Simulation summary

DFT (r2SCAN) gives the potassium iridium oxide K3IrO5 in C2/m, No. 12 a volume of 17.1 Å³/atom.